Simulation summary

With SevenNet-0 (machine-learned potential), we obtain for Ga3In3N5As (P3m1) a formation enthalpy of -0.03 eV per atom.
With PBEsol, we obtain for TaTi2O6 (P312) a formation enthalpy of -2.96 eV per atom.
Calculations on NbGeC2 (P3m1) with r2SCAN yield a formation enthalpy of 0.20 eV per atom.
With LAK, we obtain for SrPb2Sb2 (R-3m) a formation enthalpy of -0.55 eV per atom.